First-principles data

ZrVNi4 in C2/m, (100) surface plane, film 7.8 angstroms in thickness by LDA => density of states within about 0.2 eV of the Fermi energy 0.965 states/eV per atom